Simulation summary

Q: What does ωB97M-V/SMD//B3LYP-D4 with no outer waters give for the aqueous conversion of [Ta(C2O4)3(H2O)2]⁻ (dodecahedral, singlet, ligand bound by 6 carboxyl O) to [Ta(C2HO4)(C2O4)2(OH)(H2O)]⁻ (pentagonal bipyramidal, singlet, ligand bound by 5 carboxyl O, protonated at carboxyl O) (balanced by liquid water; ligand, in any protonation state: oxalate) (remark: not checked against measurements)?
A: The standard-state Gibbs free energy change (25 °C) is 8.1 kJ/mol.

Q: What does ωB97M-V/SMD//B3LYP-D4 give for the aqueous cleavage of the Zr-O bond of Zr(OH)3-OZr(OH)3 (a cluster model of ZrO2) by H3PO4 (1 further explicit water, etchant at 1 mol/L, a path on which the metal first binds the new group) (remark: this method missed its lab check; the change with temperature is unreliable; the metal has fewer neighbors than in many solids, so may react far more easily than its film; the metal may hold too few waters; ωB97M-V's barriers on metals are below measured ones; forms with a further bridge, which can be much lower, were left out)?
A: The Gibbs free energy barrier at 80 °C (largest rise from the reactants or any preceding minimum, including off-path minima) is 61.2 kJ/mol, the per-bond log10 TST rate (rate in s⁻¹) for 1 M etchant at T = 80 °C is 3.8, the Gibbs free energy barrier at 160 °C (largest rise from the reactants or any preceding minimum, including off-path minima) is 65.1 kJ/mol and the per-bond log10 TST rate (rate in s⁻¹) for 1 M etchant at T = 160 °C is 5.1.